{"formula": "SbVO4", "sg": "#141", "xc": "r2SCAN+SOC", "computed electronic band gap [eV]": 1.65}
{"formula": "SrMg2Bi2", "sg": "#139", "case": "under biaxial strain of +1% in the (001) plane", "xc": "DFT-r2SCAN", "remark": "without LO-TO splitting", "highest phonon wavenumber at q = 0 (without LO–TO splitting) [cm-1]": 246}
{"formula": "Si3Ge2Sn", "sg": "#156", "xc": "PET-OMat-S (machine-learned potential)", "remark": "without LO-TO splitting", "highest phonon wavenumber at q = 0 (without LO–TO splitting) [cm-1]": 463}
{"formula": "Zn2GaAl2", "sg": "#139", "xc": "DFT (LDA)", "mean density of states in a window of roughly ±0.2 eV centred on EF [states/eV per atom]": 0.296}
{"formula": "BaPt4Ga", "sg": "#216", "xc": "PET-OMat-S (machine-learned potential)", "lowest optical-branch frequency at the BZ center (negative for an imaginary mode) [cm-1]": 22.70}
{"formula": "CaLa3", "sg": "#187", "xc": "PET-OMAD-S (machine-learned potential)", "formation energy from the elements [eV atom⁻¹]": 0.03}
{"formula": "KLiS", "sg": "#194", "xc": "MACE-MPA-0 (machine-learned potential)", "V/N [A^3/atom]": 23.4}
{"formula": "Zr3RhGa5", "sg": "P-62m", "xc": "PET-OMat-S (machine-learned potential)", "V/N [A^3/atom]": 17.6}
{"formula": "CaZr2SO8", "sg": "#65", "xc": "DFT-PBEsol", "hole effective mass (harmonic mean over directions) [m_e]": 2.855, "modulus of rigidity (Hill average) [GPa]": 91.23, "modulus of elasticity (Hill average) [GPa]": 236.9, "ν_VRH": 0.298, "polycrystalline longitudinal sound velocity [km s⁻¹]": 8.248}
{"formula": "Fr2KScBr2Cl4", "sg": "#139", "xc": "PET-MAD-S 1.6 (machine-learned potential)", "formation energy from the elements [eV atom⁻¹]": -2.33}
{"formula": "Sc2InAlN4", "sg": "#65", "xc": "PET-OMat-S (machine-learned potential)", "V/N [A^3/atom]": 11.2}
{"formula": "La2InFeO6", "sg": "#148", "xc": "HISS", "remark": "not the ground state", "highest spin moment of any atom [Bohr magnetons]": 4.229}
{"formula": "SnNbGe2", "sg": "#26", "xc": "AM05", "formation energy from the elements [eV atom⁻¹]": -0.06}
{"formula": "BaLaRu2Ge2", "sg": "#99", "xc": "DFT-HSE06", "remark": "without LO-TO splitting", "highest phonon wavenumber at q = 0 (without LO–TO splitting) [cm-1]": 266}
{"formula": "CoNiCuSn2", "sg": "#156", "case": "under biaxial strain of -1% in the (11-20) plane", "xc": "vdW-DF-cx", "V/N [A^3/atom]": 15.6}
{"formula": "V4CrFe", "sg": "#123", "xc": "SCAN+rVV10", "mean density of states in a window of roughly ±0.2 eV centred on EF [states/eV per atom]": 0.599}